Calculated properties

## rhombohedral BiSbTe3 (#160), neutral Te vacancy (VTe) (next to 3 Sb), 35-atom cell
HSEsol results
calculated widest gap near the Fermi level: 0.476 eV
calculated gap between filled and empty levels: 0.476 eV

## TlGaSSe, Cd dopant on a Tl site (CdTl) in a sheet, 11.1% Cd
PBE results
height between the outermost atoms: 5.218 Å
mean distance from the doped site to its 4 nearest neighbours: 2.638 Å
change in area per atom: -1.785 %

## trigonal Ga2CO(11-20) surface (#156), 10.0 Å film
PBE results
surface energy: 1.01 J/m2

## orthorhombic NbPt2(010) surface (#71), 5.9 Å film
PBE results
remark: doubtful: it includes the strain energy of another functional's geometry
surface energy: 2.83 J/m2

## InGa2Al5N8 (P-42m), Sn substituting for Al (site 2 of 2), 1 in 10
PBE results
lattice constant a: 4.574 Å
lattice constant c: 9.118 Å
mean distance from the doped site to its 4 nearest neighbours: 2.092 Å
change in volume per atom: 3.594 %

## orthorhombic Cs4HFI2 (#65)
WC results
electron effective mass: 0.60 m_e

## monoclinic Ge2Si(001) surface (#15), 6.5 Å film, hydrogen-capped
PET-MAD-S 1.6 (machine-learned potential) results
surface energy relative to the bulk and H2 molecules: 0.303 J/m²

## HfWO4 (P-1)
PBE results
lattice constant a: 5.012 Å
lattice constant b: 5.138 Å
lattice constant c: 5.366 Å
density: 10.52 g/cm³
mean distance to the nearest neighbour: 2.058 Å
shortest distance between two atoms: 2.005 Å

## MoSi2-type Au2Al(110) surface, 9.4 Å film
LDA results
surface energy: 0.97 J/m2

## monoclinic CoNiAl2(001) surface (#4), 9.1 Å film
r2SCAN results
work function: 4.46 eV

## rhombohedral InGa4N5 (#160), Si dopant on a Ga site (SiGa) (site 2 of 4), 1 in 12
PBEsol results
remark: doubtful: it includes the strain energy of another functional's geometry
substitution energy: -0.24 eV

## beta-Ga2O3(110) surface, 6.0 Å film
PBE results
distance between the film's outermost nuclei: 5.247 Å

## trigonal Sn4SiGe3 (#156), Ga dopant on a Sn site (GaSn) (site 4 of 4), 1 in 16
r2SCAN results
calculated gap between filled and empty levels: 0.000 eV

## rhombohedral ZrTiGe2(11-20) surface (#166), 7.6 Å film
revPBE results
density of states within about 0.2 eV of the Fermi level: 0.767 states/eV per atom

## tetragonal Ti2CrN3(110) surface (#139), 8.4 Å film
LDA results
remark: doubtful: it includes the strain energy of another functional's geometry
surface energy: 1.79 J/m2

## orthorhombic Pt2GeSi(010) surface (#26), 12.2 Å film
PBE results
mean distance to the nearest neighbour: 2.423 Å
distance between the film's outermost nuclei: 10.73 Å
shortest distance between two atoms: 2.344 Å